Relaxed structures from a DFT study of a free-standing 0.76 nm thick (111) film of CoSi (P213); 12 atomic layers, unlike faces with the top one Co-terminated and cut 0.71 Å above the next Si layer, with 3 F atoms/nm² adsorbed in an ordered layer on the top face

They can include metastable forms, forms that only their symmetry keeps from distorting, and reference structures, such as a clean host or a free molecule. Many lattices were held, and may come from another functional.

A film (12 Co, 1 F and 12 Si atoms), relaxed in PBEsol:
25
Lattice="6.1989 0 0 3.0995 5.3684 0 0 0 22.4" pbc="T T F"
Si 6.204 3.584 7.567
Co 2.496 0.394 8.437
Co 4.619 1.973 8.438
Co 2.189 3.022 8.437
Si 6.754 1.465 8.94
Si 4.087 4.168 8.935
Si 7.76 5.126 8.938
Co 6.197 3.586 9.877
Si 3.097 1.798 10.08
Co 1.544 0.125 10.849
Co 5.32 1.293 10.849
Co 2.42 3.979 10.85
Si 7.176 2.343 11.619
Si 4.623 3.36 11.618
Si 6.78 5.062 11.62
Co 3.092 1.799 12.312
Si 6.191 0.01 12.503
Co 5.535 2.252 13.408
Co 7.674 3.69 13.413
Co 5.363 4.824 13.414
Si 4.103 0.676 14.215
Si 1.604 1.488 14.21
Si 3.562 3.242 14.211
Co 6.189 0.011 14.605
F 6.191 3.603 14.917

A film (12 Co, 1 F and 12 Si atoms), relaxed in PBEsol:
25
Lattice="6.1989 0 0 3.0995 5.3684 0 0 0 22.4" pbc="T T F"
Si 6.198 3.587 7.581
Co 2.485 0.398 8.458
Co 4.615 1.967 8.458
Co 2.192 3.026 8.458
Si 6.751 1.47 8.966
Si 4.087 4.164 8.965
Si 7.752 5.124 8.965
Co 6.195 3.586 9.893
Si 3.096 1.798 10.108
Co 1.538 0.127 10.856
Co 5.32 1.285 10.857
Co 2.427 3.982 10.857
Si 7.165 2.35 11.653
Si 4.635 3.365 11.653
Si 6.779 5.048 11.653
Co 3.093 1.798 12.331
Si 6.193 0.009 12.575
Co 5.48 2.14 13.377
Co 7.802 3.699 13.378
Co 5.292 4.929 13.377
Si 4.099 0.473 14.166
Si 1.438 1.588 14.164
Si 3.735 3.334 14.167
Co 6.19 0.009 14.877
F 6.212 0.036 16.631

A film (12 Co, 1 F and 12 Si atoms), relaxed in PBEsol:
25
Lattice="6.1989 0 0 3.0995 5.3685 0 0 0 22.4" pbc="T T F"
Si 6.15 3.547 7.571
Co 2.448 0.366 8.47
Co 4.556 1.931 8.469
Co 2.148 2.975 8.467
Si 6.699 1.43 8.949
Si 7.71 5.082 8.949
Si 4.041 4.13 8.952
Co 6.151 3.547 9.89
Si 3.051 1.761 10.148
Co 1.499 0.088 10.845
Co 5.273 1.248 10.847
Co 2.383 3.945 10.84
Si 7.129 2.302 11.648
Si 6.728 5.016 11.646
Si 4.606 3.316 11.661
Co 3.048 1.772 12.429
Si 9.259 5.349 12.508
Co 7.649 3.625 13.377
Co 5.303 4.841 13.425
Co 5.495 2.185 13.463
Si 3.678 3.312 14.14
Si 4.078 0.443 14.164
Si 1.427 1.557 14.413
Co 9.23 5.32 14.62
F 2.064 1.84 15.921

A film (12 Co, 1 F and 12 Si atoms), relaxed in r2SCAN:
25
Lattice="6.1989 0 0 3.0995 5.3684 0 0 0 22.4" pbc="T T F"
Si 6.173 3.561 7.517
Co 2.467 0.385 8.416
Co 4.577 1.937 8.414
Co 2.176 2.989 8.416
Si 6.719 1.443 8.886
Si 4.067 4.144 8.889
Si 7.732 5.09 8.89
Co 6.17 3.557 9.833
Si 3.074 1.768 10.099
Co 1.523 0.099 10.791
Co 5.298 1.258 10.782
Co 2.4 3.944 10.788
Si 7.15 2.321 11.593
Si 4.602 3.335 11.592
Si 6.746 5.006 11.606
Co 3.083 1.756 12.372
Si 9.272 5.336 12.447
Co 5.469 2.224 13.325
Co 7.712 3.632 13.375
Co 5.321 4.807 13.41
Si 4.106 0.436 14.075
Si 1.406 1.531 14.104
Si 3.716 3.276 14.392
Co 9.262 5.366 14.559
F 3.649 2.62 15.898

A film (12 Co, 1 F and 12 Si atoms, net moment 8.8 μB), relaxed in r2SCAN:
25
Lattice="6.1989 0 0 3.0995 5.3684 0 0 0 22.4" pbc="T T F"
Si 6.176 3.557 7.477
Co 2.461 0.373 8.392
Co 4.587 1.933 8.392
Co 2.173 2.995 8.393
Si 6.713 1.427 8.818
Si 4.059 4.153 8.817
Si 7.751 5.089 8.822
Co 6.173 3.555 9.836
Si 3.075 1.765 10.046
Co 1.513 0.084 10.831
Co 5.315 1.245 10.821
Co 2.402 3.954 10.831
Si 7.148 2.322 11.583
Si 4.611 3.325 11.577
Si 6.752 5.01 11.587
Co 3.074 1.759 12.331
Si 9.271 5.331 12.483
Co 5.472 2.251 13.376
Co 7.681 3.632 13.415
Co 5.342 4.784 13.421
Si 4.106 0.461 14.107
Si 1.419 1.509 14.125
Si 3.687 3.272 14.435
Co 6.157 0.003 14.593
F 3.653 2.661 15.96
